First-principles data

* monoclinic ZrO2 in P21/c, C on O's site next to Sr on Zr's site, charge +1, spin 1/2, on the O site with 3 Zr at a mean 2.09 Å, about C1 symmetry, nucleus: Zr with 6 O at 2.00 to 2.30 Å and 1 C at 2.43 Å, 2.43 Å from the atom with the most spin: r2SCAN on HSE06 geometries (remark: this charge is never the stable one; the isotropic part is numerically unsure by about 3 MHz; the isotropic part lacks core polarization; in a test radical the isotropic part was over 25% off the all-electron value) ⁹¹Zr Fermi contact term A_iso -23.9 MHz